Simulation summary

Task: estimate the DD-r2SCAN result for an iron-for-zinc substitution in wurtzite zinc monoxide [P63mc, #186] (total spin moment of 5 μB in the +1 charge state and 4 μB in the 0 charge state) (remark: such values missed their lab check).
Answer: vertical photoionization energy (electron release from charge 0) 1.32 eV and vertical emission energy if radiative (hole capture at charge 0) 2.03 eV

Q: What does r2SCAN give for a Zn atom (bonded to 4 O; 3.73 Å from the defect) at an O vacancy with one H 4.2 Å away (charge -1; as H on metal; the missing O was bonded to 4 Zn; the metals nearest to the vacant site are Zn at 1.5 Å, Zn at 1.7 Å, In at 2.1 Å, Zn at 2.7 Å and Zn at 3.3 Å) in amorphous oxide with a metal composition of In:Ga:Zn = 1:1:4 (remark: not checked against measurements; a learned potential made the glass; it may ionize in a larger cell; metals trap two of the electrons, and in HSE06 such forms are almost never as stable as charge +1; without the cell's charged background, about 0.2 eV higher per unit of positive charge; with the core hole its sign may differ)?
A: The initial-state Zn 1s binding-energy shift (relative to its element's mean in the defect-free film) is -0.08 eV and the initial-state Zn 1s binding-energy shift (relative to the same atom without the defect) is 0.12 eV.

Task: estimate the HSE06 result for a zinc–vacancy defect pair (Zn_Al–V_Al) in wurtzite aluminium nitride (charge -1, spin 3/2, about Cs symmetry, nucleus: Al with 4 N at 1.84 to 1.89 Å, 1.84 Å from the atom with the most spin, mean of 2 alike) (remark: the isotropic part lacks core polarization).
Answer: principal ²⁷Al hyperfine value (smallest in size) -8.23 MHz, principal ²⁷Al hyperfine value (middle in size) -9.63 MHz and principal ²⁷Al hyperfine value (largest in size) -9.88 MHz

Task: estimate the HSE06 result for Zr on Hf's site next to interstitial O in HfO2 [Pca21] (charge +1, spin 1/2, about C1 symmetry, nucleus: Zr with 8 O at 2.05 to 2.30 Å, part of the defect, 2.2 Å from the atom with the most spin) (remark: this charge is never the stable one; the electron may be partly the host's own; the isotropic part lacks core polarization).
Answer: axial ⁹¹Zr hyperfine coupling b (A∥ = a + 2b) 0.36 MHz

Q: What does r2SCAN on r2SCAN+rVV10 geometries give for an O atom (in C3H7O; bonded to C, and to 3 Ta of the surface) of reacted iPrOH (split into C3H7O (on Ta) and H (on Ta)) on Ta(110) (clean surface) (coverage 0.81 × 10¹⁴ cm⁻²) (remark: other products may be lower)?
A: The Bader charge of O (ground state) is -1.25 e, the Bader charge of O (with the core hole, counting its charge) is -0.80 e and the adsorbate's gain of Bader electrons with the core hole (which overstates the charge transfer) is 0.43.

Q: What does r2SCAN give for an antimony-for-aluminum substitution in RuAl (ruthenium monoaluminide) [Pm-3m, #221]?
A: The Bader charge of Sb is 0.44 e, the magnetic moment of Sb is 0 μB, the shortest Sb-Ru distance is 2.61 Å and the shortest Sb-Al distance is 3.04 Å.

Q: What does r2SCAN+rVV10 give for Pca2₁ HfO2 with 6.25% Nd on cation sites, compensated by vacancies on 1.56% of O sites ((001) film, in-plane biaxial strain 0%, a single quasi-random Hf30Nd2O63 configuration) (remark: not checked against measurements)?
A: The lattice constant a is 5.258 Å, the lattice constant b is 5.041 Å and the lattice constant c is 5.083 Å.

Q: What does r2SCAN ΔSCF on r2SCAN+rVV10 geometries give for an O atom (bonded to H and C, and to Zn of the surface; donating an H bond to S) of intact adsorbed MeOH on bare zinc-blende ZnS(110) (coverage 0.82 per nm²) (remark: not checked against measurements)?
A: The core-level O 1s binding-energy shift (relative to O bonded to H and C in gaseous MeOH) is -0.25 eV, the initial-state part of the O 1s shift (relative to O bonded to H and C in gaseous MeOH) is 1.98 eV and the final-state (screening) part of the O 1s shift (relative to O bonded to H and C in gaseous MeOH) is -2.23 eV.

Q: What does transition-state theory on rev-vdW-DF2//r2SCAN+rVV10 give for the reaction O-H* + AlH3(NEtMe2) → O-AlH2(NEtMe2)* + H2 (first ligand exchange) on α-cristobalite SiO2(101) surface with 4.9 single silanol groups/nm² (periodic cell with a 1.63 nm² cross section) (remark: r2SCAN+rVV10 missed its lab check on barriers)?
A: The log10 of the rate constant of crossing the barrier in s⁻¹ (from the adsorbed state, 100 °C) is 5.9, the log10 of the rate constant of crossing the barrier in s⁻¹ (from the adsorbed state, 200 °C) is 7.2, the log10 of the rate constant of crossing the barrier in s⁻¹ (from the adsorbed state, 300 °C) is 8.0 and the log10 of the rate constant of crossing the barrier in s⁻¹ (from the adsorbed state, 400 °C) is 8.6.

Q: What does r2SCAN+rVV10 give for the band of the Ga-O stretch of O bonded to three Ga and Zn (mixed with the Zn-O stretch of O bonded to three Ga and Zn; one mode per cell) at the reacting site before the step O-GaMe2* + H2O → O-GaMe(OH)* + CH4 (earlier: GaMe3 binds at O-H and loses Me as CH4) on amorphous InGaZnO4 with 6.9 OH per nm² (1.2 nm² cell) (remark: such values missed their lab check in r2SCAN+rVV10; one small patch, and a learned potential made the glass; less sure, as it couples to atoms that were held)?
A: The harmonic wavenumber is 511 cm-1 and the harmonic wavenumber with D in place of H is 489 cm-1.

Task: estimate the r2SCAN+rVV10 result for a gain peak (mostly the Si-H stretch of SiH bonded to two Ge and Si) in the infrared difference spectrum (after less before, reacting groups only, field normal to the surface, 20 cm-1 line width) of the step SiH2* → SiH* + H* (bridging neighbouring atoms of two dimers in one row (Ge and Ge)) on otherwise bare Si(001)-2×1 (lateral cell size 2.4 nm²) (remark: not checked against measurements; the product may have lower forms).
Answer: infrared intensity gained (per cell, as that of one line of the same height) 2.9 km/mol

Q: What does RPBE on r2SCAN geometries give for the N knock-on in BN (boron nitride) (hexagonal BN structure, atom with 3 B neighbours, 192 atoms at 0 K, lattice from r2SCAN+rVV10, recoil direction [1 -0.55 -0.45 -0.43] (45° from a bond), passing 0.6 Å from the N atom 5.0 Å along the path, one run with a 24.8 eV recoil) (remark: not checked against measurements)?
A: The potential energy over the perfect crystal's (at the trajectory's highest frame) is 17.08 eV.

Task: estimate the r2SCAN on HSE06 geometries result for a sodium-for-aluminum substitution in α-aluminium oxide (charge -1, spin 1/2, about C1 symmetry, nucleus: Al with 6 O at 1.81 to 2.04 Å, 1.88 Å from the atom with the most spin) (remark: the isotropic part lacks core polarization).
Answer: isotropic ²⁷Al hyperfine coupling a -21.0 MHz and axial ²⁷Al hyperfine coupling b (A∥ = a + 2b) 0.63 MHz

Q: What does LAK on r2SCAN geometries give for a Zn atom (bonded to 4 O; 2.39 Å from the defect) at interstitial H (charge +1; as a hydroxyl; nearest metals Zn at 2.4 Å, Zn at 2.4 Å, In at 2.5 Å, In at 2.6 Å and In at 2.7 Å) in amorphous oxide with a metal composition of In:Ga:Zn = 2:1:3 (remark: such values missed their lab check; a learned potential made the glass)?
A: The quadrupole coupling C_Q of ⁶⁷Zn is 17.9 MHz.

Q: What does DD-PBE0 on HSE06 geometries give for a germanium–niobium defect pair (Ge_Zr–Nb_Zr) in monoclinic zirconium oxide (charge 0, spin 1/2, about C1 symmetry, nucleus: O with 1 Ge at 1.84 Å and 2 Zr at 2.07 to 2.17 Å, 1.84 Å from the atom with the most spin) (remark: this charge is never the stable one)?
A: The isotropic ¹⁷O hyperfine coupling a is -51.2 MHz, the axial ¹⁷O hyperfine coupling b (A∥ = a + 2b) is -13.8 MHz, the quadrupole coupling eQVzz/h of ¹⁷O is -3.90 MHz and the net spin on the atom (in its Voronoi cell) is 0.081 electrons.

Task: estimate the HSE06 on r2SCAN geometries result for an O atom (bonded to 1 In, 1 Ga and 2 Zn; to 1 In and 3 Zn without the defect; 2.64 Å from the defect) at an O vacancy holding one H (charge -1; as H on metal; the missing O was bonded to 1 In, 1 Ga and 2 Zn; nearest metals Ga at 1.5 Å, Zn at 1.9 Å, In at 2.0 Å, Zn at 2.7 Å and Zn at 2.8 Å) in amorphous oxide with a metal composition of In:Ga:Zn = 5:1:6 (remark: such values missed their lab check; a learned potential made the glass; it may ionize in a larger cell; metals trap two of the electrons, and in HSE06 such forms are almost never as stable as charge +1).
Answer: quadrupole coupling C_Q of ¹⁷O -2.13 MHz

Task: estimate the transition-state theory on r2SCAN+rVV10 result for one triplet O2 molecule in glassy Sc2O3 (in the limiting constriction of one cell, whose centre lies 1.96 Å from the nearest atom of the undistorted network, shortest contact 2.02 Å for O···O) (remark: not checked against measurements; a learned potential made the glass; bonds of the glass change; the search can miss sites where the gas takes an electron or reacts; for the intact gas, which may also react with the glass; the gas is partly an ion, which semilocal DFT favours; some of the gas's spin passes to the glass; a lower path may be missing; uncertain by an order of magnitude or more; a real film may be far more permeable).
Answer: log10 of the permeability in mol/(m s Pa) (that cell's, dilute gas, 25 °C) -86.9, log10 of the permeability in mol/(m s Pa) (that cell's, dilute gas, 200 °C) -60.8 and log10 of the permeability in mol/(m s Pa) (that cell's, dilute gas, 400 °C) -47.6

Q: What does ωB97M-V//ωB97X-D3(BJ) give for gaseous NbCl5(NMe3) (name: pentachloro(trimethylamine)niobium)?
A: The Cl 3p share of the orbital emptied by vertical ionization is 100 % and the root-mean-square radius of the orbital emptied by vertical ionization is 2.2 Å.

Q: What does PBEsol on HSE06 geometries give for a carbon–hydrogen defect pair (C_O–H_i) in c-indium sesquioxide (charge 0, spin 1/2, about C1 symmetry, nucleus: In with 5 O at 2.14 to 2.22 Å and 1 C at 2.40 Å, 2.4 Å from the atom with the most spin) (remark: this charge is never the stable one; the isotropic part lacks core polarization)?
A: The isotropic ¹¹⁵In hyperfine coupling a is -20.2 MHz and the axial ¹¹⁵In hyperfine coupling b (A∥ = a + 2b) is 7.54 MHz.

Q: What does r2SCAN+rVV10//rev-vdW-DF2 give for the reaction Ir(cyclo[CH2CHCHCHCHCH])(EtCp)* → Ir(EtCp)* + cyclo[CH2CHCHCHCHCH]* on Ir(100) (remark: this method puts whole depositions too far uphill; an adsorbate's ring lies on the surface, and has nearly left its metal)?
A: The reaction energy (each species adsorbed separately) is -1.27 eV.

Q: What does DD-r2SCAN give for interstitial O in HfZrO4 [Pc] (net spin 0 μB at charge 0 and 1 μB at charge -1) (remark: a lower electronic state was found; one charge is never the lowest (negative U); the host also self-traps holes; such values missed their lab check)?
A: The vertical emission energy if radiative (hole capture at charge -1) is 0.19 eV.

Q: What does HSE06 on r2SCAN geometries give for a Ga atom (with a share of the trapped electrons; neighbours O at 1.83, 1.87 and 1.97 Å; nearest metal Ga at 2.52 Å; 1.8 Å from the defect) at an O vacancy (charge 0; the missing O was bonded to 3 Ga; nearest metals Ga at 1.4 Å, Ga at 1.8 Å, Ga at 2.2 Å, Ga at 2.8 Å and Ga at 3.0 Å) in amorphous Ga2O3 (remark: such values missed their lab check; a learned potential made the glass; the sign means little, as η is near 1)?
A: The quadrupole coupling C_Q of ⁷¹Ga is -22.9 MHz and the field-gradient asymmetry η is 0.90.

Q: What does HSE06 on r2SCAN geometries give for an H atom (neighbours Ga at 1.65 Å (which has 3 O), Ga at 1.69 Å (3 O); nearest O at 2.50 and 2.61 Å) at an O vacancy holding two H (charge +2; as one H on metal and a hydroxyl; the missing O was bonded to 2 Ga; nearest metals Ga at 1.8 Å, Ga at 2.0 Å, Ga at 2.7 Å, In at 3.3 Å and In at 3.5 Å) in non-crystalline In-Ga oxide of metal composition In:Ga = 1:2 (remark: such values missed their lab check, which had only other elements; a learned potential made the glass)?
A: The quadrupole coupling C_Q of ²H is 0.094 MHz and the field-gradient asymmetry η is 0.24.

Task: estimate the rev-vdW-DF2 result for the elementary step HCOOH* → HCO* + OH* over Mo(321) in the presence of 9.0 preadsorbed CO species per nm² (simulation cell of 1.11 nm² in the surface plane) (remark: this method missed its lab check on clean surfaces' barriers; the layer has a lower arrangement that the search missed; the barrier may be too high, as the path starts above the reactants' lowest state; the layer rearranges into a higher form than its reference, and a lower one may exist; the search may have missed a lower arrangement of the layer).
Answer: energy of the transition state less that on the clean surface, both relative to the gas 0.66 eV

Task: estimate the optB88-vdW//rev-vdW-DF2 result for the surface reaction CH3CCH_ads → CH3CC_ads + H_ads on Ti5Si3(0001), Si/Ti termination (remark: not checked against measurements; the program warned about an electronic state).
Answer: reaction energy (each species adsorbed separately) -0.52 eV

Q: What does HSE06 on r2SCAN geometries give for an In atom (bonded to 5 O and 1 H; to 6 O without the defect; 2.17 Å from the defect) at an O vacancy holding one H (charge +1; as H on metal; the missing O was bonded to 3 In and 1 Ga; nearest metals Ga at 1.8 Å, In at 2.2 Å, In at 2.3 Å, In at 2.8 Å and Ga at 3.4 Å) in non-crystalline In-Ga oxide of metal composition In:Ga = 3:1 (remark: such values missed their lab check, which had only other elements; a learned potential made the glass)?
A: The quadrupole coupling C_Q of ¹¹⁵In is -60 MHz.

Task: estimate the HSE06 result for V_C close to the interface between nitrided SiO2 and the polar faces of 4H-SiC (0.8 Å into the 4H-SiC from interface 2, the C face, (000-1), of 4H-SiC against nitrided SiO2, at a site bonded to 1 O + 3 Si) (remark: one site in one model; a metastable level; the defect moves or rebonds away from this site; this method missed its lab check; includes rebonding).
Answer: vertical level above valence band of 4H-SiC (charge +2 to +1) 2.80 eV, relaxation energy after the vertical transition (charge +2 to +1) 1.83 eV, vertical level above valence band of 4H-SiC (charge +1 to +2) -0.13 eV, relaxation energy after the vertical transition (charge +1 to +2) 1.10 eV and mass-weighted displacement ΔQ between the charge states (+2/+1) 8.8 amu^½ Å

Task: estimate the LAK on r2SCAN geometries result for an O atom (bonded to 2 In and 1 Ga; 2.55 Å from the defect) at an O vacancy holding one H (charge -1; as H on metal; the missing O was bonded to 1 In and 2 Ga; nearest metals Ga at 1.8 Å, Ga at 2.0 Å, In at 2.4 Å, Ga at 2.8 Å and In at 3.1 Å) in non-crystalline In-Ga oxide of metal composition In:Ga = 2:1 (remark: such values missed their lab check; a learned potential made the glass; it may ionize in a larger cell; metals trap two of the electrons, and in HSE06 such forms are almost never as stable as charge +1).
Answer: quadrupole coupling C_Q of ¹⁷O 4.05 MHz

Q: What does RPBE//rev-vdW-DF2 give for the reaction RhH(PF3)4* → Rh(PF3)4* + H* on Rh(111) precovered with 5.7 NH per nm² (1.57 nm² cell) (remark: any barrier to entering the layer is left out)?
A: The energy of the transition state relative to the gas-phase reactant is 2.10 eV.

Task: estimate the harmonic transition-state theory on rev-vdW-DF2 result for the reaction CH3C(CH2)(CH3)NH2* + O* → CH3C(CH)(CH3)NH2* + OH* on W(110) (remark: this method missed its lab check on barriers).
Answer: log10 of the forward rate constant in s⁻¹ (200 °C, per site at unit coverages) 0.1, log10 of the forward rate constant in s⁻¹ (300 °C, per site at unit coverages) 2.4, log10 of the forward rate constant in s⁻¹ (400 °C, per site at unit coverages) 4.0 and log10 of the backward rate constant in s⁻¹ (300 °C, per site at unit coverages) 6.8

Q: What does r2SCAN give for the V_Si–Ar complex in IrSi (iridium monosilicide) [Pnma, #62] (6 Ir and 2 Si around the argon atom) (remark: not checked against measurements; the small cell strains the interstitial, raising its energy)?
A: The binding energy of interstitial Ar to the vacancy (positive if they attract, without zero-point energy) is 3.31 eV and the binding energy of interstitial Ar to the vacancy (positive if they attract, with zero-point energy) is 3.31 eV.

Q: What does r2SCAN+rVV10 give for a gain peak (mostly the symmetric C-H stretch of CH3 bonded to Si) in the infrared difference spectrum (after less before, reacting groups only, field normal to the surface, 20 cm-1 line width) of the step Ge-H* + SiMe3(NMe2) → Ge-SiMe3* + HNMe2 on Ge(100)-(2×1), with one H on each dimer atom (1.3 nm² cell) (remark: not checked against measurements; the product may have lower forms)?
A: The infrared intensity gained (per cell, as that of one line of the same height) is 6.4 km/mol.